Simulation summary

Formula; System; Theory; Remark; Result
C diffusion along the coincidence-site-lattice interface between Cu(111) and W(110); 10:8 coincidence cell, rotation angle 5.3°, W strained by -0.3% and -2.3%; r2SCAN meta-GGA; "this method missed its lab check; an idealized interface"; "migration barrier of the interstitial C (along [-101]) 1.33 eV; migration barrier of the interstitial C (along [1-21]) 1.26 eV"
C diffusion along the Σ13 (31-40)[0001] symmetric tilt grain boundary in hcp Ru; -; r2SCAN meta-GGA; this method missed its lab check; "migration barrier of the interstitial C (along [0001]) 0.74 eV; migration barrier of the interstitial C (along [5-720]) 1.79 eV"
C diffusion along the coincidence interface of W(001) with TiN(001); domain-matched at 8:9 surface unit cells, 45° twist, TiN carrying strains of -0.2% and -0.2%; RPBE; "the same calculation in r2SCAN missed its lab check; an idealized interface"; "migration barrier of the interstitial C (along [010]) 1.81 eV; migration barrier of the interstitial C (along [-100]) 1.81 eV"
C diffusion along the coincidence-site-lattice interface between Cu(111) and Mo(110); 10:8 coincidence cell, rotation angle 5.3°, Mo strained by 0.3% and -1.7%; DFT (PBEsol); "the same calculation in r2SCAN missed its lab check; an idealized interface"; "migration barrier of the interstitial C (along [-101]) 1.14 eV; migration barrier of the interstitial C (along [1-21]) 1.46 eV"